{"formula": "C7H6N4S3", "sg": "P-1", "xc": "r2SCAN+D4", "remark": "doubtful: it includes the strain energy of another functional's geometry", "heat of formation [eV per atom]": 0.1}
{"formula": "Zr2PtS2Se4", "sg": "P3m1", "xc": "rev-vdW-DF2", "heat of formation [eV per atom]": -1.1}
{"formula": "GeSi8C3", "sg": "P3m1", "xc": "r2SCAN meta-GGA", "heat of formation [eV per atom]": 0.3}
{"formula": "PtWSe4", "sg": "R-3m", "xc": "r2SCAN+rVV10", "heat of formation [eV per atom]": -0.3}
{"formula": "Hf2Pt2S3Se5", "sg": "Pm", "xc": "rev-vdW-DF2", "heat of formation [eV per atom]": -0.9}
{"formula": "TiIrGa5", "sg": "P4/mmm", "xc": "DFT (PBEsol)", "heat of formation [eV per atom]": -0.4}
{"formula": "YAl12", "sg": "Fm-3m", "xc": "PET-MAD-S 1.6 (machine-learned potential)", "heat of formation [eV per atom]": 0.3}
{"formula": "VB4", "sg": "Immm", "xc": "DFT (PBEsol)", "heat of formation [eV per atom]": -0.3}
{"formula": "Bi5CN4", "sg": "I4/m", "xc": "PET-OMAD-S (machine-learned potential)", "heat of formation [eV per atom]": 0.8}
{"formula": "CoAgCu3", "sg": "R3m", "xc": "MACE-MPA-0 (machine-learned potential)", "heat of formation [eV per atom]": 0.2}
{"formula": "Ba2SbSnAs", "sg": "P21/m", "xc": "HSE06 hybrid DFT", "remark": "doubtful: it includes the strain energy of another functional's geometry", "heat of formation [eV per atom]": -0.9}
{"formula": "YBiCu2Te4", "sg": "P2/m", "xc": "DFT (PBEsol)", "heat of formation [eV per atom]": -0.5}
{"formula": "GaBP2", "sg": "Aem2", "xc": "r2SCAN+rVV10", "heat of formation [eV per atom]": 0.0}
{"formula": "ordered K0.5Na0.5SrCl3", "sg": "R3", "xc": "r2SCAN meta-GGA", "heat of formation [eV per atom]": -2.5}
{"formula": "ordered RbZnP0.5As0.5", "sg": "P3m1", "xc": "DFT (PBEsol)", "heat of formation [eV per atom]": -0.3}
{"formula": "SrAg2SnSe4", "sg": "I-42m", "xc": "DFT-LDA", "heat of formation [eV per atom]": -0.6}
{"formula": "Al3BN3Sb", "sg": "Amm2", "xc": "DFT-LDA", "remark": "doubtful: it includes the strain energy of another functional's geometry", "heat of formation [eV per atom]": -0.7}
{"formula": "HfSnS2Te2", "sg": "P-3m1", "xc": "r2SCAN+D3(BJ)", "heat of formation [eV per atom]": -0.8}
{"formula": "In3Ag2Co2Sb3", "sg": "P3m1", "xc": "DFT (PBEsol)", "heat of formation [eV per atom]": 0.0}
{"formula": "ScAgSi2", "sg": "P4/nmm", "xc": "DFT-LDA", "remark": "doubtful: it includes the strain energy of another functional's geometry", "heat of formation [eV per atom]": -0.4}
{"formula": "copper germanate", "sg": "R3c", "xc": "r2SCAN meta-GGA", "heat of formation [eV per atom]": -1.3}
{"formula": "Zr3TiN", "sg": "Pm-3m", "xc": "r2SCAN meta-GGA", "heat of formation [eV per atom]": -0.8}
{"formula": "MnFe3N4", "sg": "P-43m", "xc": "HSE06 hybrid DFT", "remark": "doubtful: it includes the strain energy of another functional's geometry", "heat of formation [eV per atom]": 0.4}
{"formula": "TaCu4Al5", "sg": "P4/mmm", "xc": "r2SCAN-L", "remark": "doubtful: it includes the strain energy of another functional's geometry", "heat of formation [eV per atom]": -0.2}